First-principles data

r2SCAN with HSE06 band edges run on GeAs₂O₄ [P2₁/c, monoclinic], Er-on-Ge substitution (remark: 4f levels left out) finished: (+/0) thermodynamic transition level above the valence band edge = 2.18 eV, donor ionization energy (+/0) = 1.80 eV, acceptor ionization energy (0/-) = 2.36 eV, (0/-) thermodynamic transition level below the conduction band edge = 1.62 eV